Simulation summary

When an O atom (bonded to 2 In, 1 Ga and 1 Zn; 3.25 Å from the defect) at an O vacancy holding two H (charge +2; as one H on metal and a hydroxyl; the missing O was bonded to 2 In and 1 Ga; nearest metals Ga at 1.8 Å, In at 2.1 Å, In at 3.0 Å, Ga at 3.7 Å and Ga at 3.7 Å) in a-InGaZnO$_{4}$ is calculated with LAK on r²SCAN geometries (remark: such values missed their lab check; a learned potential made the glass), the quadrupole coupling C_Q of ¹⁷O is -3.47 MHz.